Calculated properties

Within PBEsol, monoclinic Ru-Rh-Co-Al compound Ru₃RhCo₂Al₆ (Cm, No. 8) ((001) plane strained biaxially by -3.6%) is found to have a volume of 12.0 Å^3/atom. Within rSCAN, trigonal Pd-Au-Cu-Sn compound Pd₃Au₂CuSn₆ (P3̄m1, No. 164) is found to have a volume of 20.6 Å^3/atom. tetragonal indium scandium nitride InScN₂ (P4̄m2, No. 115) was studied in PBEsol, where its volume equals 14.8 Å^3/atom. Within PBEsol, hexagonal indium selenide InSe (P6₃/mmc, No. 194) is found to have a volume of 24.5 Å^3/atom.